First-principles data

Cd2 S3 Zn1 (space group P3m1, no. 156), (11-20) surface plane, thickness t = 8.1 Å
functional: GGA-PBEsol
conduction band minimum below the vacuum level: 4.26 eV

CdZnSe2 (space group P63mc), Br substituting for Se (next to 1 Cd and 3 Zn), under -1.5% of biaxial strain in the (0001) plane (on the ordered crystal's own axes), 1 in 16
functional: GGA-PBEsol
energy of substitution: 0.97 eV

Al3 In1 Mg3 O12 Sc2 (space group Cm, no. 8)
functional: LAK
remark: doubtful: it includes the strain energy of another functional's geometry
ΔE_f: -3.20 eV/atom

titanium monosilicide (space group Cmmm, no. 65), +0.8% biaxial strain in the (010) plane
functional: GGA-PBEsol
unit-cell edge length a: 3.660 Å
lattice parameter b: 4.063 Å
unit cell dimension c: 3.816 Å